At the AM05 level, Cs4Sr4AsPBi2 (space group I4mm) (remark: doubtful: it includes the strain energy of another functional's geometry) shows an energy of mixing from Cs2Sr2AsBi and Cs2Sr2PBi in the P4mm structure of -0.233 meV/atom.